Simulation summary

InGaZnO₄ in a low-density amorphous state at 5.24 g/cm³, H atom (of a hydroxyl; nearest O at 0.966 and 2.88 Å; its O has Zn at 2.03 Å (which has 4 O), Zn at 2.08 Å (4 O), Zn at 2.10 Å (4 O)) at interstitial H (charge +1; as a hydroxyl; nearest metals Zn at 2.7 Å, Zn at 2.7 Å, Zn at 2.7 Å, Zn at 3.5 Å and In at 3.8 Å)
functional: HSE06 on r²SCAN geometries
remark: such values missed their lab check, which had only other elements; a learned potential made the glass
C_Q(²H): 0.302 MHz
electric-field-gradient (EFG) asymmetry η: 0.01